Formula; System; Theory; Shortest Zn-Ru distance from the solute [Å]; Shortest Zn-Al distance from the solute [Å]; Bader charge of the Zn solute [e]; Voronoi volume of the Zn solute [Å³]
Zn_Ru at the Σ3 (111)[11̄0] STGB in CsCl-type RuAl; most stable site, one solute atom per 0.62 nm²; DFT-r2SCAN; 2.46; 2.52; -0.51; 13.7